Calculated properties

Formula	System	Functional	Remark	a_iso(²⁷Al) [MHz]	²⁷Al anisotropic hyperfine constant b (A∥ = a + 2b) [MHz]
alpha-aluminium oxide	Sb substituting for Al (SbAl), charge -1, spin 1/2, about C3 symmetry, nucleus: Al with 6 O at 1.88 to 2.00 Å, 3.17 Å from the atom with the most spin	r2SCAN on HSE06 geometries	the isotropic part lacks core polarization	-4.54	1.76
w-aluminium nitride	Al-on-N antisite defect (AlN), charge +1, spin 3/2, about C3v symmetry, nucleus: Al with 4 Al at 2.37 to 2.39 Å, part of the defect and with the most spin	DFT-HSE06	the isotropic part lacks core polarization	62.7	-0.64